First-principles data

Task: estimate the scalar-relativistic r2SCAN result for an isolated pair of neutral B and Mn atoms (lowest electronic state found, the interaction energy over the bare nuclei's repulsion) (remark: not checked against measurements).
Answer: screening function at r = 0.1 Å 0.503, screening function at r = 0.125 Å 0.440, screening function at r = 0.15 Å 0.388, screening function at r = 0.2 Å 0.300, screening function at r = 0.25 Å 0.233 and screening function at r = 0.3 Å 0.182

Task: estimate the TASK result for an O vacancy–N complex near the amorphous Al₂O₃/bixbyite In₂O₃(001) interface (7.3 Å into the bixbyite In2O3 from interface 1) (remark: one site in one model; the same calculation in HSE06 missed its lab check).
Answer: thermodynamic charge transition level ε(+2/0) above the valence-band maximum of bixbyite In₂O₃ 0.69 eV and thermodynamic charge transition level ε(0/-1) above the valence-band maximum of bixbyite In₂O₃ 1.34 eV